a-HfO2 (F coverage: 6.7 nm⁻²), tricarbonyl(trimethylenemethane)ruthenium adsorbed on a full inhibitor layer of butanethiol (bound by BuSH + F* → C4H9S* + HF; 4.2 per nm²), less one molecule per cell,, 1.19 nm² of surface per supercell
functional: r²SCAN+rVV10
remark: not checked against measurements; one patch of a glass that a learned potential made; the slab has a lower form
molecular adsorption energy (negative if bound): -0.78 eV

Ru(0001) (clean surface), reaction Ru(tmm)(CO)3 → Ru(tmm)(CO)2* + CO* (Ru(tmm)(CO)3 = tricarbonyl(trimethylenemethane)ruthenium) at a full inhibitor layer of (dimethylamino)dimethyl(octyl)silane (bound by SiMe2(nOct)(NMe2) → SiC12H28N* + ½ H2; 1.9 per nm²), less one molecule per cell,, 1.57 nm² supercell, gas pressure 10 Pa
functional: transition-state theory on optB88-vdW//r²SCAN+rVV10
remark: not checked against measurements; from a constrained structure, not a true saddle; the rate leaves out the wait in a deeper state, so may be far too fast; the reference layer relaxed to a lower form; the top may be a constrained point on the way into the layer; with estimated vibrations
log10 of the site-normalised net rate (s⁻¹) at 150 °C, parallel reactions not considered: 0.0
log10 of the site-normalised net rate (s⁻¹) at 250 °C, parallel reactions not considered: -0.2
log10 of the site-normalised net rate (s⁻¹) at 350 °C, parallel reactions not considered: -0.2

Cu(111) (clean surface), reaction Ta(NMe2)5 → C10H29N5Ta* + H* (by C-H scission; Ta(NMe2)5 = pentakis(dimethylamido)tantalum) at a full inhibitor layer of aniline (bound by aniline → C6H6N* + ½ H2; 5.4 per nm²), less one molecule per cell,, 1.48 nm² supercell, gas pressure 10 Pa
functional: transition-state theory on optB88-vdW//r²SCAN+rVV10
remark: not checked against measurements; from a constrained structure, not a true saddle; the final products' energy is unknown; with estimated vibrations
log10 of the site-normalised net rate (s⁻¹) at 150 °C, parallel reactions not considered: -33.9
log10 of the site-normalised net rate (s⁻¹) at 250 °C, parallel reactions not considered: -27.8
log10 of the site-normalised net rate (s⁻¹) at 350 °C, parallel reactions not considered: -23.5

bare C54 TiSi2(001) surface, H2O adsorbed on a full inhibitor layer of butanethiol (bound by BuSH → C4H9S* + H*; 5.1 per nm²), 1.57 nm² of surface per supercell
functional: r²SCAN+rVV10
remark: this method missed its lab check on layers' densities and losses; the slab has a lower form
molecular adsorption energy (negative if bound): -0.24 eV

Mo(110) (clean surface), reaction [C4H9S]* + Ta(NtBu)(NMe2)3 → NMe2* + [C4H9S]Ta(NtBu)(NMe2)2 (Ta(NtBu)(NMe2)3 = (tert-butylimido)tris(dimethylamido)tantalum) at a full inhibitor layer of butanethiol (bound by BuSH → C4H9S* + ½ H2; 5.9 per nm²), less one molecule per cell,, 1.54 nm² supercell, gas pressure 10 Pa
functional: transition-state theory on rev-vdW-DF2//r²SCAN+rVV10
remark: not checked against measurements; a structure isn't fully relaxed; a surface atom is drawn up, over an unknown barrier; from a constrained structure, not a true saddle; its electronic state is in doubt; with estimated vibrations
base-10 logarithm of the unimolecular rate constant from the adsorbed state in s⁻¹ at 250 °C: -54.6

methyl-functionalized amorphous SiO2 (model of SiOCH) with 2.8 Si-CH3/nm² and 1.4 OH/nm², reaction [C2H3O2]* + CoCp(CO)2 → [C2H3O2]Co(C5H5)(CO)* + CO (CoCp(CO)2 = dicarbonyl(cyclopentadienyl)cobalt) at a full inhibitor layer of acetic acid (bound by AcOH + OH* → C2H3O2* + H2O; 0.7 per nm²), 1.45 nm² supercell, gas pressure 10 Pa
functional: transition-state theory on ωB97M-V//r²SCAN+rVV10
remark: not checked against measurements; its electronic state is in doubt; one patch of a glass that a learned potential made; the slab may have a lower form; with estimated vibrations
log10 of the site-normalised net rate (s⁻¹) at 150 °C, parallel reactions not considered: -13.6
log10 of the site-normalised net rate (s⁻¹) at 250 °C, parallel reactions not considered: -11.2
log10 of the site-normalised net rate (s⁻¹) at 350 °C, parallel reactions not considered: -9.5

W(110) (clean surface), H2 adsorbed on a full inhibitor layer of pyrrole (bound by pyrrole → C4H4N* + ½ H2; 4.7 per nm²), 1.48 nm² supercell, gas pressure 10 Pa
functional: transition-state theory on r²SCAN+rVV10
remark: this method missed its lab check on layers' densities and losses
log10(θ) at adsorption-desorption equilibrium for the intact molecule, 250 °C, reactions ignored: -8.4

Si(110) at 1 ML H coverage (one H on every top-layer Si), methoxo(methyl)bis(methylcyclopentadienyl)hafnium adsorbed, 1.25 nm² of surface per supercell
functional: HSE06-D3(BJ)//r²SCAN+rVV10
remark: not checked against measurements
molecular adsorption energy (negative if bound): -0.72 eV